First-principles data

| compound | symmetry | theory | formation energy [eV/atom] |
|---|---|---|---|
| MnFe2Se4 | I-42m, tetragonal | r2SCAN+rVV10 | -0.47 |
| Sr2Co2O5 | Pm | r2SCAN+U | -2.04 |